First-principles data

O(2×2)/Ru(0001) surface with hcp-site O at 1/4 ML coverage, surface Ru atom (bonded to 9 Ru, and to Cl of the adsorbate; 1.2 Å below the adsorbate-free surface's top heavy atom; one of 4 alike) beside reacted BCl3 (split into BCl2 (on O and Ru) and Cl (on Ru)), coverage 0.99 × 10¹⁴ cm⁻²; PBEsol ΔSCF on r2SCAN+rVV10 geometries (remark: its lab check passed, but had no case like this; other products may be lower); BE(Ru 3d5/2) relative to the Fermi edge with single-line experimental calibration: 279.73 eV; Ru 3d5/2 chemical shift referenced to the substrate's own Ru 3d5/2 line: -0.26 eV